Calculated properties

compound	case	functional	remark	result
unpassivated germanium (100) in the p(2×2) tilted-dimer structure	C atom (in C2H5; bonded to 3 H and C) of reacted ZnEt2 (split into C2H5Zn (on Ge) and C2H5 (on Ge)), coverage 0.78 per nm²	PBEsol ΔSCF on r2SCAN+rVV10 geometries	its lab check passed, but had no case like this; other products may be lower	core-level C 1s binding energy (from the vacuum level of the adsorbate-free surface, calibrated to one measured line) 289.39 eV
monoclinic HfO2(-111) hydroxylated to 2.3 bridged and 2.3 terminal OH groups/nm²	C atom (in C7H12HfNO; bonded to H, 2 C and Hf; one of 5 alike) of the adsorbed product of the step O-Hf(C5H5)(NMe2)2* + H2O → O-Hf(C5H5)(NMe2)(OH)* + HNMe2 (earlier: HfCp(NMe2)3 binds at O-H and loses NMe2 as HNMe2), coverage 0.76 per nm²	HSE06 ΔSCF on r2SCAN+rVV10 geometries	its lab check passed, but had no case like this; the product may have lower forms	core-level C 1s binding energy (from the vacuum level of the adsorbate-free surface, calibrated to one measured line) 290.00 eV
gaseous (cyclopentadienyl)tris(dimethylamido)hafnium (HfCp(NMe2)3)	C atom (bonded to H, 2 C and Hf; one of 5 alike), isolated molecule	HSE06 ΔSCF on r2SCAN+rVV10 geometries	its lab check passed, but lacked some of these elements	core-level C 1s binding energy (from the vacuum level, calibrated to one measured line) 290.04 eV; core-level C 1s binding-energy shift (relative to C bonded to 4 H in gaseous CH4) -0.80 eV
(101)-oriented α-cristobalite SiO2 with a single-silanol surface concentration of 4.9 × 10¹⁴ cm⁻²	C atom (in C12H34HfN4; bonded to 3 H and N; C-N 1.45 Å) of reacted Hf(NEtMe)4 (turned into C12H34HfN4 (with H2 from the slab, on O)), coverage 0.61 per nm²	HSE06 ΔSCF on r2SCAN+rVV10 geometries	its lab check passed, but had no case like this; other products may be lower	core-level C 1s binding energy (from the vacuum level of the adsorbate-free surface, calibrated to one measured line) 292.14 eV
bare Mo(110)	C atom (bonded to 3 H and C; one of 2 alike) of intact adsorbed SiMe3(NEt2), coverage 0.89 per nm²	PBEsol ΔSCF on r2SCAN+rVV10 geometries	its lab check passed, but had no case like this; the hole is probably overscreened in this small cell; a charge-transfer final state, so the main line may lie higher	core-level C 1s binding energy (from the Fermi level, calibrated to one measured line) 285.47 eV
Ru(0001), with a quarter layer of O in hcp hollows (2×2)	C atom (bonded to 3 H and Si; C-Si 1.86 Å; one of 2 alike) of intact adsorbed SiMe3(NEt2), coverage 0.99 per nm²	RPBE ΔSCF on r2SCAN+rVV10 geometries	its lab check passed, but had no case like this; the hole is probably overscreened in this small cell	core-level C 1s binding energy (from the Fermi level, calibrated to one measured line) 284.35 eV
unpassivated silicon (100) in the p(2×2) tilted-dimer structure	C atom (bonded to 3 H and C) of intact adsorbed EtSH, coverage 0.85 per nm²	r2SCAN ΔSCF on r2SCAN+rVV10 geometries	its lab check passed, but had no case like this; at best metastable, as a reacted form is lower	core-level C 1s binding energy (from the vacuum level of the adsorbate-free surface, calibrated to one measured line) 290.51 eV
pristine Cu(111)	C atom (bonded to 3 H and C) of intact adsorbed EtSH, coverage 1.14 per nm²	r2SCAN ΔSCF on r2SCAN+rVV10 geometries	its lab check passed, but had no case like this; the hole is probably overscreened in this small cell	core-level C 1s binding energy (from the Fermi level, calibrated to one measured line) 285.13 eV
pristine Al(111)	C atom (in CF; bonded to F, and to 3 Al of the surface) of reacted CF2 (split into CF (on Al) and F (on Al)), coverage 0.91 per nm²	r2SCAN ΔSCF on r2SCAN+rVV10 geometries	its lab check passed, but had no case like this; other products may be lower	core-level C 1s binding energy (from the Fermi level, calibrated to one measured line) 283.58 eV
(3NH2 + NH3)/AlN(0001) with one adsorbate on each top-layer Al	C atom (in C4HF5; bonded to F and 2 C, and to N of the surface) of reacted hexafluorobutadiene (split into C4HF5 (with H from the slab, on N) and F (with no bond to the surface)), coverage 1.00 per nm²	HSE06 ΔSCF on r2SCAN+rVV10 geometries	its lab check passed, but had no case like this; the slab has an unscreened polarization field; the slab's own field lowers the top's lines by roughly 0.55 eV against the substrate's; other products may be lower	core-level C 1s binding energy (from the vacuum level of the adsorbate-free surface, calibrated to one measured line) 292.48 eV
a-Al2O3 functionalized with OH at 7.2 groups/nm²	C atom (bonded to H and 2 C; C-C 1.41 Å; one of 3 alike) of intact adsorbed MgCp2, coverage 0.90 per nm²	PBEsol ΔSCF on r2SCAN+rVV10 geometries	its lab check passed, but had no case like this; one small patch, and a learned potential made the glass; the surface is metastable, as it has a lower form; partly dissociated, with a bond stretched by over 18%; a bond of the surface opens	core-level C 1s binding energy (from the vacuum level of the adsorbate-free surface, calibrated to one measured line) 287.94 eV
gaseous (diisopropylamino)silane (SiH3(NiPr2))	C atom (bonded to 3 H and C; one of 4 alike), isolated molecule	RPBE ΔSCF on r2SCAN+rVV10 geometries	-	core-level C 1s binding energy (from the vacuum level, calibrated to one measured line) 290.28 eV; core-level C 1s binding-energy shift (relative to C bonded to 4 H in gaseous CH4) -0.56 eV